First-principles data

| Compound | Symmetry | Theory | Result |
|---|---|---|---|
| KLiGeF6 | P312 | DFT-PBEsol | shear modulus (VRH average) 14.68 GPa; Hill-averaged Young's modulus 37.74 GPa; C11 55.08 GPa; C12 22.03 GPa; C13 17.70 GPa |
| AgAlSeTe | I212121 | PET-MAD-S 1.6 (machine-learned potential) | shear modulus (VRH average) 16.54 GPa; Hill-averaged Young's modulus 44.56 GPa; ν_H 0.347; polycrystalline longitudinal elastic wave velocity v_l 3.706 km s⁻¹; isotropic aggregate V_S 1.794 km s⁻¹; elastic Debye temperature θ_D 198.7 K |